| compound | space group | method | B$_R$ (300 K, r2SCAN) [GPa] |
|---|---|---|---|
| CaPt3O6 | C2/m | r2SCAN, Reuss's bound at 300 K | 85.2 |
| tetragonal Ag$_4$Zn | I4/m | r2SCAN, Reuss's bound at 300 K | 93.9 |